Calculated properties

- oxygen vacancy near the a-HfO₂/a-SiO₂ interface, 0.8 Å into the amorphous SiO2 from interface 1: HISS (remark: one site in one model; shallow levels aren't counted; a nearby site is lower; a lower state of another sort isn't counted; includes a wider rearrangement of the stack) stable charge state q at EF = EV (amorphous HfO₂) 2 e, defect charge state with the Fermi level at the conduction band edge of amorphous HfO₂ -2 e